Calculated properties

1. gaseous AsF2Cl, name: chlorodifluoroarsine: ωB97X-D3(BJ) distance from central As to ligand F 1.723 Å, distance between As and Cl 2.148 Å, narrowest Cl–As–F angle 97 deg, maximum Cl-As-F angle 98 deg, ∠F–As–F 95 deg
2. gaseous AsF2Cl⁺, doublet, cation of: chlorodifluoroarsine: ωB97X-D3(BJ) distance from central As to ligand F 1.666 Å, distance between As and Cl 2.060 Å, bond angle ∠(Cl–As–F) 109 deg, ∠F–As–F 103 deg
3. gaseous AsFCl2⁺, doublet, cation of: dichlorofluoroarsine: ωB97X-D3(BJ) distance between As and F 1.677 Å, distance from central As to ligand Cl 2.063 Å, ∠Cl–As–Cl 112 deg, bond angle ∠(Cl–As–F) 106 deg
4. gaseous AsF3⁺, doublet, cation of: arsenic trifluoride: ωB97X-D3(BJ) distance from central As to ligand F 1.657 Å, ∠F–As–F 107 deg